Compound	Space group	Functional	Formation energy from the elements [eV atom⁻¹]
KLiZn3O4	Cm	r2SCAN meta-GGA	-1.7
La2Co2Ge2N	C2/m	r2SCAN meta-GGA	-0.8
ZrTa2C	I4/mmm	r2SCAN meta-GGA	-0.4
Sr2ZnIrO6	I4/m	r2SCAN meta-GGA	-2.0